First-principles data

triclinic Li₁₇In₂₁O₄₀ (P1) was studied in HSE, where its calculated minimum direct band gap equals 3.34 eV and its calculated Eg (with SOC) equals 3.15 eV.

orthorhombic CsLiZnAl₂Te₅ (P222₁) was studied in HSE06+D3, where its calculated minimum direct band gap equals 2.20 eV, its calculated Eg (with SOC) equals 2.05 eV, its crystallographic density Dx equals 4.89 g cm⁻³ and its E_compound − E_competing phases equals 37 meV atom⁻¹.

tetragonal sodium borohydride (P4₂/nmc) was studied in HSE, where its calculated minimum direct band gap equals 7.64 eV.

Within HSE, monoclinic Na₂ScInS₄ (P2/m) is found to have a calculated minimum direct band gap of 2.68 eV and a calculated Eg (with SOC) of 2.32 eV.

trigonal LiYMgN₂ (P3m1) was studied in HSE, where its calculated minimum direct band gap equals 3.98 eV and its calculated Eg (with SOC) equals 3.19 eV.

Within r²SCAN, hexagonal BeB₁₂H₁₂ (P6₂) is found to have a calculated minimum direct band gap of 5.28 eV.

Within r2SCAN+rVV10, CaBi2O4 (C2/m) is found to have a calculated minimum direct band gap of 2.43 eV.

Within HSE, Ba3Y2O5Cl2 (I4/mmm) is found to have a calculated minimum direct band gap of 5.21 eV.